Simulation summary

Compound & System & Functional & Highest normal-mode frequency (harmonic) [cm-1] \\
\hline
aqueous-phase [CrI(H$_{2}$O)$_{5}$]2+ & octahedral, quartet & B3LYP-D4/C-PCM with no outer waters & 3790 \\
aqueous [Co(C2H4NO2)(OH)(H2O)3]⁺ & octahedral, singlet, ligand bound by 1 amine N and 1 carboxyl O; ligand, in any protonation state: glycinate & B3LYP-D4/C-PCM with no outer waters & 3801 \\
[Pt(C$_{3}$H$_{2}$O$_{4}$)$_{2}$]2- in aqueous media & square planar, singlet, ligand bound by 4 carboxyl O; ligand, in any protonation state: malonate & B3LYP-D4/C-PCM with no outer waters & 3165 \\
[GeCl(OH)$_{2}$]- in aqueous media & trigonal pyramidal, singlet & B3LYP-D4/C-PCM with no outer waters & 3786 \\